Calculated properties

Within PBEsol on HSE06 geometries, a regular C-C bond with added F (charge +1; 0.2 Å into the 4H-SiC from the interface at the Si face (0001) of 4H-SiC; nearest its centre are C at 1.0 Å, C at 1.6 Å and C at 1.9 Å) in a stack of model 4 of SiO2 on polar 4H-SiC surfaces (remark: atoms' shifts narrowly missed their lab check; one small model of the interface; the passivant doesn't stay bonded at the defect; a bond of the stack has broken; the named bond stays whole, and another breaks) is found to have a defect-induced initial-state C 1s core-level shift for one atom 1.0 Å from the defect center of 1.99 eV, a defect-induced initial-state C 1s core-level shift for one atom 1.6 Å from the defect center of 1.00 eV, a defect-induced initial-state C 1s core-level shift for one atom 1.9 Å from the defect center of 1.05 eV, a defect-induced initial-state C 1s core-level shift for one atom 2.2 Å from the defect center of 0.98 eV, a defect-induced initial-state Si 2p core-level shift for one atom 2.7 Å from the defect center of 0.59 eV and a defect-induced initial-state Si 2p core-level shift for one atom 2.9 Å from the defect center of 0.58 eV.